First-principles data

scalar-relativistic LDA gives an isolated pair of neutral He and Y atoms (lowest electronic state found, relative to the separate atoms) (remark: not checked against measurements) an interaction energy (3.5 Å apart) of 0.001 eV.